{"compound": "B3-type AlN with Dy at 16.7% cation-site occupancy", "system": "unstressed, disorder represented by a single Al40Dy8N48 quasirandom cell", "method": "r2SCAN", "remark": "not checked against measurements", "relative energy with respect to the wurtzite phase [meV per formula unit]": 76.7}
{"compound": "wet-etch reaction in which liquid water breaks the Si-Si bond of silicon modeled as a SiF3-SiH3 cluster", "system": "associative reaction in pure water with 3 more waters included explicitly", "method": "LC-ωPBE-D3(BJ)/SMD//B3LYP-D4", "remark": "this method missed its lab check", "ΔG‡ at 25 °C (maximum rise in G from the reactants or any prior minimum) [kJ mol⁻¹]": 112.7, "decadic logarithm of the Eyring–Polanyi rate per bond in s⁻¹ at 25 °C in neat water": -7.0}
{"compound": "reaction Rh(C2H4)2(Cp)* + O* → Rh(cyclo[CCHCHCHCH])(C2H4)2* + OH* on Rh(111) precovered with 5.1 O per nm²", "system": "A = 1.57 nm²", "method": "harmonic transition-state theory on optB88-vdW//rev-vdW-DF2", "remark": "the same calculation in rev-vdW-DF2 missed its lab check on clean surfaces' barriers; may be too fast, as any rise to the separated fragments isn't counted", "log10 k_fwd (s⁻¹ per site, unit coverages) at 200 °C": 2.8, "log10 k_fwd (s⁻¹ per site, unit coverages) at 300 °C": 4.5, "log10 k_fwd (s⁻¹ per site, unit coverages) at 400 °C": 5.7}
{"compound": "monoclinic ZnGaInO4", "space_group": "No. 10", "system": "substitutional silver on the gallium site (Ag(Ga)), Ga and Zn ordered in rows, charge -1, spin 1/2, about Cs symmetry, nucleus: Ag with 5 O at 2.09 to 2.23 Å, part of the defect and with the most spin", "method": "DD-PBE0 on HSE06 geometries", "remark": "transition-metal guests' couplings missed their lab check; the orbital term is left out, and may be large", "isotropic ¹⁰⁷Ag hf constant [MHz]": 88.4, "silver-107 anisotropic hyperfine interaction parameter b (with A∥ = a + 2b) [MHz]": -36.3}
{"compound": "gas-phase dissociation tBu-dad → (CH3)3CNCHCNC(CH3)3 + H", "system": "parent molecule: 1,4-di-tert-butyl-1,4-diazabutadiene", "method": "ωB97M-V//ωB97X-D3(BJ)", "remark": "not checked against measurements", "bond dissociation energy at 0 K [eV]": 3.98}
{"compound": "single gas-phase pair of neutral Be and Kr atoms", "system": "energies in the center-of-mass system, collision at zero impact parameter, lowest state found", "method": "scalar-relativistic PBE0", "remark": "not checked against measurements", "minimum internuclear distance at a collision energy of 1 eV [Å]": 2.214, "minimum internuclear distance at a collision energy of 3 eV [Å]": 1.749, "minimum internuclear distance at a collision energy of 10 eV [Å]": 1.372, "minimum internuclear distance at a collision energy of 30 eV [Å]": 1.083, "minimum internuclear distance at a collision energy of 100 eV [Å]": 0.772, "minimum internuclear distance at a collision energy of 300 eV [Å]": 0.532}
{"compound": "Rb interstitial in a-Al2O3", "system": "q = +1, average of the lowest-energy sites of the cells", "method": "r2SCAN", "remark": "a learned potential made the glass", "net atomic charge of Rb from Bader analysis [e]": 0.82, "total magnetic moment [μB]": 0}
{"compound": "Si(001)-(2×1):H surface (termination intact outside the sites involved)", "system": "loss peak (mostly the Ge-H stretch of GeH2 bonded to two Si; the lower in wavenumber of 2 such) in the infrared difference spectrum (after less before, reacting groups only, field normal to the surface, 20 cm-1 line width) of the step Cl* + H* → HCl(g) (with both atoms from the first of two neighbouring top atoms that aren't dimerised (SiH-Cl and GeH-H); each site atom also has an outer H), simulation cell of 2.4 nm²", "method": "r2SCAN+rVV10", "remark": "not checked against measurements; this method's intensities are noisy on Si and Ge, and weak ones by twofold or more; the product may have lower forms", "loss of infrared intensity per cell, expressed as that of a single line of equal height [km/mol]": 4.2}
{"compound": "monoclinic HfO2", "space_group": "P21/c", "system": "N on O's site next to interstitial H, charge +1, spin 1/2, on the O site with 3 Hf at a mean 2.08 Å, about C1 symmetry, nucleus: Hf with 6 O at 2.03 to 2.21 Å and 1 N at 2.50 Å, 2.5 Å from the atom with the most spin", "method": "DD-PBE0 on HSE06 geometries", "remark": "this charge is never the stable one", "local spin population from Voronoi analysis [electrons]": 0.022}
{"compound": "orthorhombic NiSi", "space_group": "No. 62", "system": "nickel vacancy defect (Vac(Ni))", "method": "RPBE + transition-state theory with r2SCAN vibrations", "remark": "the same calculation in r2SCAN missed its lab check on diffusion in compounds; a lower path may exist", "log10 of the defect diffusion coefficient along the b axis in cm²/s at 300 °C": -17.3}
{"compound": "otherwise H-terminated 4H-SiC(000-1) with bilayer steps", "system": "reaction SiH4(g) → SiH3* + H* (dissociative adsorption) at two neighbouring atoms of a step's edge (bare Si and bare Si), surface supercell of 2.62 nm²", "method": "r2SCAN+rVV10", "remark": "this method missed its lab check on barriers; a barrierless path may exist; a spin crossing wasn't calculated; a structure isn't fully relaxed; its electronic state is in doubt", "activation barrier relative to the adsorbed state [eV]": 0.04, "apparent barrier referenced to separated reactants [eV]": -0.21, "ΔE‡_overall, largest rise from any state to a subsequent one [eV]": 0.04}
{"compound": "tetragonal Pd3As", "space_group": "No. 82", "system": "relaxed using the r2SCAN functional", "method": "LAK", "(ρ₀λ)_a, constant mean free path [×10⁻¹⁶ Ω m²]": 32.1, "(ρ₀λ)_c, constant mean free path [×10⁻¹⁶ Ω m²]": 16.1, "ρ0λ from the directionally averaged conductivity in the constant-mean-free-path approximation [×10⁻¹⁶ Ω m²]": 24.1}